VRh2Ga (I4/mmm, #139)
functional: r²SCAN+rVV10
density of states within about 0.4 eV of the Fermi level: 0.617 states/eV per atom
spin polarisation near the Fermi level: 46.01 %
largest spin moment on one atom: 0.835 μB

IrPd5 (P-6m2, #187), Ag_Pd center (site 2 of 3), 1 in every 45 substituted
functional: HSE
density of states within about 0.4 eV of the Fermi level: 1.237 states/eV per atom

Sn2PtSe6 (C2/m, #12), P_Se center (next to 1 Pt and 2 Sn), 1 in every 18 substituted
functional: rVV10
density of states within about 0.4 eV of the Fermi level: 0.252 states/eV per atom

LaAuAs (P63/mmc, #194), Si_As center, 1 in every 8 substituted
functional: GGA-PBEsol
density of states within about 0.4 eV of the Fermi level: 0.651 states/eV per atom

Yb4Bi3 (I-43d), neutral Yb vacancy, 28-atom cell
functional: HISS
density of states within about 0.4 eV of the Fermi level: 0.579 states/eV per atom

FeB-type titanium monosilicide, Mg_Si center, doped with 6.25% magnesium
functional: r²SCAN+D3(BJ)-ATM
density of states within about 0.4 eV of the Fermi level: 0.438 states/eV per atom

NiIn3AuAg (I4/mmm, #139)
functional: GGA-PBEsol
density of states within about 0.4 eV of the Fermi level: 0.431 states/eV per atom

Ti2C (I41/amd), K substituting for Ti, 1 in 16
functional: HSE
density of states within about 0.4 eV of the Fermi level: 0.403 states/eV per atom

Pd4Ag2Cu3 (C2/m, #12), neutral H_i center, periodic cell with 36 atoms
functional: HSE
density of states within about 0.4 eV of the Fermi level: 0.230 states/eV per atom

Ba2PdAg3Sb4 (P-4m2, #115), Pb_Ag center (4-fold site), 1 in every 12 substituted
functional: GGA-PBEsol
density of states within about 0.4 eV of the Fermi level: 0.413 states/eV per atom

TiCoPtAl (I-4m2), neutral Pt vacancy, 32-atom cell
functional: LAK
density of states within about 0.4 eV of the Fermi level: 0.363 states/eV per atom

IrCuIn4 (P4/mmm, #123), neutral In_Cu center, periodic cell with 24 atoms
functional: GGA-PBEsol
density of states within about 0.4 eV of the Fermi level: 0.417 states/eV per atom

PtPdCuSn (I-4m2, #119), Ga_Pt center, 1 in every 8 substituted
functional: HSE
density of states within about 0.4 eV of the Fermi level: 0.316 states/eV per atom

MoPt6Ni5 (Cmmm, #65)
functional: HSEsol
density of states within about 0.4 eV of the Fermi level: 0.436 states/eV per atom
spin polarisation near the Fermi level: -15.11 %
largest spin moment on one atom: 1.057 μB

Co2HfSi2 (I4/mmm, #139), Bi_Si center, doped with 10% bismuth
functional: GGA-PBEsol
density of states within about 0.4 eV of the Fermi level: 0.620 states/eV per atom

Rh4Co5 (I4/mmm), Zn substituting for Co (next to 8 Co and 4 Rh), 1 in 15
functional: GGA-PBEsol
density of states within about 0.4 eV of the Fermi level: 1.402 states/eV per atom
spin polarisation near the Fermi level: -15.66 %
net spin moment of the cell: 26.52 μB
largest spin moment on one atom: 1.645 μB

VRhMn2Se8 (P-1, #2)
functional: r²SCAN+rVV10
density of states within about 0.4 eV of the Fermi level: 0.437 states/eV per atom
spin polarisation near the Fermi level: 46.89 %
largest spin moment on one atom: 3.304 μB

HfRu2FeC (P4/mmm, #123), neutral N_i center, periodic cell with 30 atoms
functional: HISS
density of states within about 0.4 eV of the Fermi level: 0.169 states/eV per atom

HfZrCS (P-6m2, #187), F_S center (next to 6 Hf), 1 in every 8 substituted
functional: r²SCAN+D3(BJ)
density of states within about 0.4 eV of the Fermi level: 0.270 states/eV per atom

Fe8CoNi (P3m1, #156), Al_Fe center (site 5 of 8), doped with 4.17% aluminum
functional: r²SCAN
density of states within about 0.4 eV of the Fermi level: 0.933 states/eV per atom
spin polarisation near the Fermi level: -67.85 %
net spin moment of the cell: 65.17 μB
largest spin moment on one atom: 2.632 μB

Y6Te3Se2 (C2/m, #12)
functional: r²SCAN+rVV10
density of states within about 0.4 eV of the Fermi level: 0.562 states/eV per atom

FePd2Ni5 (I4/mmm, #139), neutral V_Fe center, periodic cell with 32 atoms
functional: optPBE-vdW
density of states within about 0.4 eV of the Fermi level: 1.233 states/eV per atom
spin polarisation near the Fermi level: -46.93 %
net spin moment of the cell: 22.5 μB
largest spin moment on one atom: 2.828 μB

YZrAs (P4/nmm, #129), P_As center, 1 in every 8 substituted
functional: r²SCAN+rVV10
density of states within about 0.4 eV of the Fermi level: 0.722 states/eV per atom

PtInF6 (C2/m), Sn substituting for In, 1 in 4
functional: HSE06+D3(BJ)
remark: doubtful: it relaxed to a cell whose proportions differ from the given one's by over 8%
density of states within about 0.4 eV of the Fermi level: 0.176 states/eV per atom